Simulation summary

[r²SCAN+rVV10] GeTe2 [I-42d], (100) surface, ending in half a plane of Te over Ge: average surface stress (fxx + fyy)/2 (positive in tension) = 0.4 N/m
[DFT-r2SCAN] ScTiN2 [R-3m], (10-14) surface, ending in ScTiN2 over ScTiN2: average surface stress (fxx + fyy)/2 (positive in tension) = 3.5 N/m
[DFT-r2SCAN] C15 YNi2(311), top layer a half-occupied layer of Ni, then Y: average surface stress (fxx + fyy)/2 (positive in tension) = 2.6 N/m
[DFT-r2SCAN] Mo2C [P-31m], (11-21) surface, ending in half a plane of C over 3 Mo: average surface stress (fxx + fyy)/2 (positive in tension) = 1.8 N/m
[DFT-r2SCAN] AgAsSeS(010) [Pm], top layer a half-occupied layer of AgSe, then AsS: average surface stress (fxx + fyy)/2 (positive in tension) = 0.2 N/m
[r²SCAN+rVV10] CrTi2S6(40-1) [C2/m], top layer S, then Ti: average surface stress (fxx + fyy)/2 (positive in tension) = -0.4 N/m
[DFT-r2SCAN] CaPb2UO6(010) [P2_1/c], top layer O, then O: average surface stress (fxx + fyy)/2 (positive in tension) = 0.0 N/m
[DFT-r2SCAN] YSbF8 [P21/m], (101) surface, ending in 2 F over 2 F and F: average surface stress (fxx + fyy)/2 (positive in tension) = 0.2 N/m
[DFT-r2SCAN] La2Rh6B(100) [Fm-3m], top layer a half-occupied layer of La2Rh2, then Rh4B: average surface stress (fxx + fyy)/2 (positive in tension) = 1.8 N/m
[DFT-r2SCAN] TiRu3O8 [Immm], (010) surface, ending in O over O and TiRu3O4: average surface stress (fxx + fyy)/2 (positive in tension) = 0.7 N/m
[DFT-r2SCAN] SmPdGa [Pnma], (101) surface, ending in Sm over Pd, Sm and Ga: average surface stress (fxx + fyy)/2 (positive in tension) = 1.2 N/m
[r²SCAN+U] vanadium dioxide(110) [I4/m], top layer O, then V: average surface stress (fxx + fyy)/2 (positive in tension) = 1.4 N/m
[DFT-r2SCAN] LaCuGe2 [Cmcm], (131) surface, ending in Cu over Ge: average surface stress (fxx + fyy)/2 (positive in tension) = 1.6 N/m
[r²SCAN+rVV10] Ba2ZnAs2(010) [Ibam], top layer Ba, then As: average surface stress (fxx + fyy)/2 (positive in tension) = 0.7 N/m
[DFT-r2SCAN] WMo3(001) [C2/m], top layer Mo, then Mo, Mo, W, Mo, W, Mo, Mo, Mo, Mo and W: average surface stress (fxx + fyy)/2 (positive in tension) = 3.2 N/m
[r²SCAN+rVV10] antimony triselenide(201) [C2/m], top layer Se, then Se, Sb, Sb and Se: average surface stress (fxx + fyy)/2 (positive in tension) = 0.3 N/m